Computed values

We ran DD-PBE0 on HSE06 geometries on an O-site vacancy in monoclinic ZrO2 (space group P21/c, #14) (charge -1, spin 1/2, on the O site with 4 Zr at a mean 2.21 Å, about C1 symmetry, nucleus: Zr with 6 O at 2.10 to 2.29 Å, with the most spin) (remark: hardly checked against measurements for such a metal; much of the isotropic part may be the PAW potential's error; the isotropic part is numerically unsure by about 3 MHz; the orbital term is left out, and may be large; the isotropic part lacks core polarization) and found that its a_iso(⁹¹Zr) is 35.8 MHz.
When interstitial N in HfZrO4 (space group Pc) (polar orthorhombic phase, Hf and Zr in alternate (001) planes, charge -2, spin 1/2, about C1 symmetry, nucleus: Zr with 7 O at 2.08 to 2.49 Å and 1 N at 2.27 Å, 2.27 Å from the atom with the most spin) is calculated with hybrid DFT (HSE06) (remark: this charge is never the stable one; the isotropic part is numerically unsure by about 3 MHz; the isotropic part lacks core polarization), the a_iso(⁹¹Zr) is 10.0 MHz.